Within DFT-PBEsol, Vac_Al[0] (site 1 of 2) in orthorhombic Al4ZrTiO10 [Amm2, #38] (48-atom simulation cell, with respect to the elemental phases) is found to have an E_form of 12.44 eV. Vac_Sn[0] in hexagonal Rh6In3B2Sn2 [P-62m, #189] (26-atom simulation cell, with respect to the elemental phases) was studied in PET-OMat-S (machine-learned potential), where its E_form equals 2.87 eV. Vac_Se[0] (site 2 of 5) in triclinic Sb2SnSe5 [P1, #1] (32-atom simulation cell, with respect to the elemental phases) was studied in rev-vdW-DF2 (remark: doubtful: it includes the strain energy of another functional's geometry), where its E_form equals 0.85 eV. Within r2SCAN+D3(BJ)-ATM, Ta_Sn[0] (site 2 of 2) in trigonal Ta2Sn3Se10 [P-3m1, #164] (45-atom simulation cell, with respect to the elemental phases) is found to have an E_form of -1.20 eV. Vac_Zn[0] (site 3 of 3) in tetragonal La2AgZn4Ge3 [P-4m2, #115] (30-atom simulation cell, with respect to the elemental phases) was studied in DFT-HSE06 (remark: doubtful: it includes the strain energy of another functional's geometry), where its E_form equals 0.62 eV. Al_S[0] (site 3 of 3) in monoclinic aluminium sulphide [C2/m, #12] (60-atom host supercell, Al-rich regime) was studied in vdW-DF2 (remark: doubtful: it includes the strain energy of another functional's geometry), where its E_form equals 1.75 eV. Within DFT-r2SCAN, Sr_Ca[0] in cubic Sr2Ca6IrPd [Fm-3m, #225] (40-atom simulation cell, with respect to the elemental phases) is found to have an E_form of 0.17 eV. Vac_C[0] in tetragonal aluminum monoxycarbide [P-4m2, #115] (32-atom simulation cell, with respect to the elemental phases) was studied in PBEsol+D3 (remark: doubtful: it includes the strain energy of another functional's geometry), where its E_form equals 2.28 eV.